Computed values

compound & symmetry & system & functional & remark & result \\
\hline
Au3InSnBi & #146 & neutral antisite indium on the bismuth sublattice, 24-atom supercell, elemental reference states & MS0 & doubtful: it includes the strain energy of another functional's geometry & ΔE_f -0.16 eV \\
Ba2Sr3Au2O8 & #42 & - & PBEsol+D3(BJ) & - & direction-averaged hole mass m_h (harmonic mean) 1.471 m_0 \\